Calculated properties

- a-InGaZnO4, reaction Ga-O + HF → Ga-F + H-O of one molecule with one Ga-O bond, at a representative 1.84 Å Ga–O bond, attacked Ga coordinated by 4 O, leaving O by 2 Ga and 2 In at 104°, 121° and 135° to the bond: rev-vdW-DF2 on r2SCAN+rVV10 geometries (remark: the same calculation in r2SCAN+rVV10 missed its lab check on reaction energies; a learned potential made the glass; other bonds change too; the search is unsure in glasses with a metal; the molecule falls apart with no barrier; the attacked bond doesn't fully break) reaction energy (from the free gas and the empty glass, negative if favourable) -0.02 eV
- amorphous oxide with a metal composition of In:Ga:Zn = 5:1:6, O atom (bonded to 2 In, 1 Ga and 1 Zn; 3.24 Å from the defect) at an O vacancy (charge +2; the missing O was bonded to 2 In and 1 Ga; nearest metals In at 2.2 Å, Ga at 2.5 Å, Zn at 3.2 Å, Zn at 3.3 Å and In at 3.3 Å): r²SCAN (remark: such values missed their lab check; a learned potential made the glass; includes a lasting rearrangement of the glass) quadrupole coupling C_Q of ¹⁷O 3.95 MHz, field-gradient asymmetry η 0.63
- Al_i in amorphous Ti38B25N37, optimized from starting points in the largest free-volume pockets, avg. over sites: r²SCAN (remark: this method missed its lab check; a learned potential made the glass; some hops end in hardly any well; other atoms move most in some hops; single hops understate the barrier to diffusion) barrier of the easiest single hop 1.74 eV, solution energy at the easiest hop's saddle (against bulk Al) 1.75 eV
- amorphous Al2O3 with 7.2 OH per 100 Å² of surface, reaction W(CO)6 → W(CO)5* + CO at a full inhibitor layer of (dimethylamino)trimethylsilane (bound by SiMe3(NMe2) + H* → SiC3H9* + C2H7N; 2.7 per nm²), less one molecule per cell,, in-plane cell area 1.11 nm², pressure of the gas 10 Pa: transition-state theory on r2SCAN+rVV10 (remark: not checked against measurements; one patch of a glass that a learned potential made; the slab has a lower form; with estimated vibrations) log10 of the net rate per site in s⁻¹, ignoring competing reactions (150 °C) -11.3, log10 of the net rate per site in s⁻¹, ignoring competing reactions (250 °C) -9.5, log10 of the net rate per site in s⁻¹, ignoring competing reactions (350 °C) -8.2